Computed values

An O atom (bonded to 4 In; 2.50 Å from the defect) at interstitial H (charge +1; as a hydroxyl; nearest metals In at 2.4 Å, In at 2.7 Å, In at 2.7 Å, In at 2.8 Å and In at 2.8 Å) in non-crystalline In2O3 was studied in LAK on r²SCAN geometries (remark: such values missed their lab check; a learned potential made the glass), where its ¹⁷O quadrupolar coupling constant C_Q equals -2.92 MHz.

An O atom (bonded to 1 In and 3 Zn; 3.47 Å from the defect) at interstitial H (charge -1; as H on metal; nearest metals Zn at 1.6 Å, In at 2.2 Å, Zn at 2.4 Å, Zn at 3.1 Å and In at 3.3 Å) in a-InZnO (In:Zn = 1:2) was studied in HSE06 on r²SCAN geometries (remark: such values missed their lab check; a learned potential made the glass; usually not the lowest form at this charge), where its ¹⁷O quadrupolar coupling constant C_Q equals 2.40 MHz.

Within r²SCAN+rVV10, Sn(NMe2)4 adsorbed on a free monolayer of h-BN (adsorbed as the whole molecule, 0.74 per square nanometre) is found to have an adsorption-induced deformation energy of the surface of 0.01 eV, an E_def(adsorbate) of 0.14 eV, an adsorbate-surface interaction energy E_int at the adsorbed geometry of -0.79 eV and a dispersion component of the adsorption energy from the nonlocal correlation functional of -0.53 eV.

Within ωB97M-V/SMD//B3LYP-D4, the first transition state for Si–Ge bond cleavage in Si(OH)F2-GeH3 (SiGe cluster model) by HF in water (3 further explicit waters, etchant at 1 mol/L, associative path; at this point: Si-F forms and 2 H transfers) is found to have a Wiberg bond index (WBI) for the Si-Ge bond to the departing group of 0.92, an IAO charge on the central Si atom of 1.63 e, an IAO atomic charge on the departing Ge atom of 0.19 e and a Wiberg index for the partially formed Si-F bond of 0.17.